crystal  space group  functional  net moment [μB per atom]
Ti2NbVSe8  Pmmm  PBE  0.11